With PBEsol+SOC, we obtain for MgCrH6 (space group R-3) a magnetic moment of 0.3 μB per atom. With r2SCAN+rVV10+SOC, we obtain for CaMgTl<sub>2</sub>I<sub>6</sub> (space group Pm, monoclinic) a directionally averaged hole effective mass (harmonic mean) of 0.645 m₀ and a mixing energy relative to CaTlI<sub>3</sub> and MgTlI<sub>3</sub> in the P21/m structure of 5.710 meV per atom.